Calculated properties

When Se incorporated on the Cl sublattice (Se_Cl) in potassium chloride (substitution level 1/16) is calculated with PBEsol, the lattice constant a is 6.252 Å, the mean dopant–neighbour distance over the 6 closest atoms is 3.214 Å and the ΔV/V (per-atom volumes) is 1.414 %.
When neutral H at an interstitial site (H_i) in calcite-type gallium borate (40 atoms per supercell, pure elements as reference) is calculated with LDA (remark: doubtful: it includes the strain energy of another functional's geometry), the formation energy is 2.5 eV.
We ran HSE06@PBE on GeSi4 [C2, #5] and found that its calculated bandgap energy is 1.1 eV. Experiment gives Si0.8Ge0.2 (alloy, amorphous) an optical gap of 1.62 eV (film, hydrogenated (a-Si1-xGex:H), glow discharge).
When MnP-type nickel germanide(001) (film thickness 5.7 Å) is calculated with PBEsol, the calculated bandgap energy is 0.0 eV.